First-principles data

With GGA-PBEsol, we obtain for PrAgAl<sub>3</sub> (I4mm) (-0.75% biaxial strain parallel to (100)) a density of electronic states g(E) within roughly 0.2 eV on either side of the Fermi level of 1.782 states/eV per atom, a spin polarization ratio near the Fermi energy of 82.11 %, a highest spin moment of any atom of 2.083 μ_B, an E<sub>strained</sub> − E<sub>unstrained</sub> of 1.064 meV/atom and an average in-plane stress (σ<sub>xx</sub> + σ<sub>yy</sub>)/2 (tensile > 0) of -1.104 GPa.

Calculations on Ba<sub>2</sub>Cu<sub>2</sub>Cd<sub>2</sub>Te<sub>5</sub> (P-1) with SevenNet-l3i5 (machine-learned potential) yield an average volume per atom of 32 Å3/atom.

Calculations on BeZnSn<sub>2</sub>As<sub>4</sub> (I-4) with PBEsol+D3 yield a calculated smallest valence-to-conduction band gap at the same k-point of 0.361 eV.

Calculations on SrZnSi (P-6m2) with r²SCAN yield an incompressibility of 55 GPa.

With MACE-MPA-0 (machine-learned potential), we obtain for Ti<sub>4</sub>CoAu (P4/mmm) a lowest zone-center optical phonon frequency (negative if imaginary) of 78.51 1/cm.

With HSE06+D3, we obtain for C<sub>8</sub>H<sub>12</sub>S<sub>4</sub> (P-1) a maximum distance from C to its first-shell neighbors of 1.611 Å.

Calculations on C<sub>5</sub>H<sub>10</sub>N<sub>2</sub>Te<sub>2</sub> (C2/c) (P = 4 GPa) with HSE06+D3(BJ) yield a calculated band gap of 1.8 eV.

Calculations on As<sub>4</sub>SO<sub>7</sub> (P-1) with r2SCAN+D4 yield a calculated smallest valence-to-conduction band gap at the same k-point of 3.583 eV.

With r2SCAN+D3(BJ), we obtain for C<sub>3</sub>O<sub>2</sub> (carbon suboxide) (Cmce) an average volume per atom of 14 Å3/atom.

Calculations on Sn<sub>3</sub>Ge<sub>3</sub>C<sub>2</sub> (R3m) with GGA-PBEsol yield an average volume per atom of 19 Å3/atom.

With PET-OMat-S (machine-learned potential), we obtain for Hf<sub>2</sub>Cu<sub>2</sub>GeSiSb<sub>2</sub> (P-4m2) a second-order elastic constant C<sub>44</sub> of 33.48 GPa, an isotropic Poisson ratio (VRH) of 0.338, a polycrystalline longitudinal elastic wave velocity v<sub>l</sub> of 4.061 km s⁻¹, an isotropic aggregate V<sub>S</sub> of 2.009 km s⁻¹ and a Debye temperature from elastic wave velocities of 254.2 K.

Calculations on VHg (Pm-3m) with r²SCAN (remark: not the ground state) yield a net magnetic moment μ of 1.4 μ_B/atom.

With PET-OMat-S (machine-learned potential), we obtain for LaCo6As2 (P4/mmm) a lowest zone-center optical phonon frequency (negative if imaginary) of 91.53 1/cm.

With SevenNet-0 (machine-learned potential), we obtain for TaNb<sub>4</sub>CrC<sub>3</sub> (Cm) an E<sub>form</sub> of -0.4 eV atom⁻¹.

Calculations on CsOsF6 (R-3m) with r²SCAN (remark: doubtful: two programs disagree under PBEsol) yield an effective mass of electrons of 5.41 m₀.

With GGA-PBEsol, we obtain for Mg8SnSi3O16 (Pm) an average volume per atom of 11 Å3/atom.